Calculated properties

We ran harmonic transition-state theory on r2SCAN+rVV10//rev-vdW-DF2 on the reaction CH3N(C)CH3* + O* → CH3N(C)CH2* + OH* on Ru(0001) (remark: the same calculation in rev-vdW-DF2 missed its lab check on barriers) and found that its log10 k_fwd (s⁻¹ per site, unit coverages) at 200 °C is -5.8, its log10 k_fwd (s⁻¹ per site, unit coverages) at 300 °C is -2.4, its log10 k_fwd (s⁻¹ per site, unit coverages) at 400 °C is -0.1 and its log10 k_b (s⁻¹ per site, unit coverages) at 300 °C is 4.0. When N2H4(ads) → 2 NH2(ads) on Mo(110) with 10.7 preadsorbed O atoms per nm² (1.12 nm² cell) is calculated with harmonic transition-state theory on r2SCAN+rVV10//rev-vdW-DF2 (remark: the same calculation in rev-vdW-DF2 missed its lab check on clean surfaces' barriers; the layer has a lower arrangement that the search missed), the log10 of the forward rate coefficient in s⁻¹ at 200 °C is 3.4, the log10 of the forward rate coefficient in s⁻¹ at 300 °C is 5.2, the log10 of the forward rate coefficient in s⁻¹ at 400 °C is 6.4 and the log10 k_b (s⁻¹ per site, unit coverages) at 300 °C is -17.2. We ran harmonic transition-state theory on RPBE//rev-vdW-DF2 on the dissociation of adsorbed CH3C(O)2CHC(CH3)O into adsorbed acetylacetonate and adsorbed O on Rh(111) (acac: acetylacetonate) and found that its log10 of the forward rate coefficient in s⁻¹ at 200 °C is 9.1, its log10 of the forward rate coefficient in s⁻¹ at 300 °C is 9.6, its log10 of the forward rate coefficient in s⁻¹ at 400 °C is 10.0 and its log10 k_b (s⁻¹ per site, unit coverages) at 300 °C is 3.6.